Simulation summary

* Ru [P63/mmc, no. 194], ordered Pb-for-Ru substitution (1 per 16 Ru sites), neutral Ru15Pb supercell, space group P-6m2: r²SCAN (remark: good to about 1 Å³) (V_alloy − V_host) per Pb atom 8.7 Å3